{"compound": "SF₆/fluorinated m-HfO₂(1̄11) (18.3 F nm⁻²)", "system": "molecular adsorbate, areal density 0.76 nm⁻²", "method": "rev-vdW-DF2//r2SCAN+rVV10", "remark": "not checked against measurements; the surface is metastable, as it has a lower form", "adsorption energy (negative if bound) [eV]": -0.20}
{"compound": "BH₂N(C(CH₃)(NCH₃))(CH₃) on Ru(0001)", "method": "rev-vdW-DF2", "remark": "this method missed its lab check", "adsorption energy (negative if bound) [eV]": -3.47, "formation energy (against BH3(g), NH3(g), CH4(g) and H2(g)) [eV]": -0.38}